First-principles data

(2×1) Ge(100) with I on every dimer atom, one each, etch step (*Ge)2(*GeI)GeI + HF(g) → (*Ge)2(*GeI)GeF + HI(g) (HF replacing I), 1.28 nm² surface cell by r2SCAN+rVV10 -> germanium-fluorine distance in the transition-state geometry, for the bond that forms 1.95 Å, iodine-hydrogen distance in the transition-state geometry, for the bond that forms 1.78 Å, F-H separation at the saddle point (bond broken in the reaction) 1.30 Å, Ge-I separation at the saddle point (bond broken in the reaction) 3.13 Å, lower bound on the imaginary frequency of the transition state 537 cm^-1
single interstitial Au atom in a-W₆₄B₂₀N₁₆, largest-void insertion with ionic relaxation, mean of the per-site values by PBEsol on r2SCAN geometries (remark: the same calculation in r2SCAN missed its lab check; a learned potential made the glass; other atoms move most in some hops; the glass settled further at some sites; single hops understate the barrier to diffusion) -> minimum single-hop barrier 2.14 eV, E_sol at the saddle point of the easiest hop, referenced to bulk Au 3.23 eV
the reaction Mo(CO)6* → Mo(CO)5* + CO* on Si-terminated tetragonal MoSi2(112) precovered with 4.8 H per nm², 1.65 nm² cell by harmonic transition-state theory on r2SCAN+rVV10//rev-vdW-DF2 (remark: the same calculation in rev-vdW-DF2 missed its lab check on clean surfaces' barriers; may be too fast, as any rise to the separated fragments isn't counted) -> log10(k1/s⁻¹), forward step, T = 200 °C 3.3, log10(k1/s⁻¹), forward step, T = 300 °C 4.6, log10(k1/s⁻¹), forward step, T = 400 °C 5.6
amorphous HfF4, ligand transfer F* + SiBr4 → Br* + SiFBr3, which hands Br to a top Hf atom (originally bonded to 6 F), 1.39 nm² cell by ωB97M-V//r2SCAN+rVV10 (remark: not checked against measurements; one site of one small amorphous model) -> initial-state adsorption energy E_ads (negative values indicate binding) -0.67 eV, ΔE_rxn (separated reactants → separated products) -0.37 eV, ΔE_rxn (separated reactants → adsorbed products, before desorption) -0.87 eV, reaction energy of the product desorption step 0.50 eV